Calculated properties

According to PBEsol on HSE06 geometries, F on O's site next to Y on Hf's site in HfO2 [Pca21] (charge -1, spin 1/2, on the O site with 3 Hf at a mean 2.10 Å, about C1 symmetry, nucleus: Hf with 7 O at 2.04 to 2.27 Å, 5.75 Å from the atom with the most spin) (remark: hardly checked against measurements for such a metal; this charge is never the stable one; the electron may be partly the host's own; the orbital term is left out, and may be large; the isotropic part lacks core polarization) has a ¹⁷⁷Hf isotropic hyperfine parameter a_iso of 15.7 MHz and a ¹⁷⁷Hf anisotropic hyperfine parameter b (A∥ = a + 2b) of 0.43 MHz.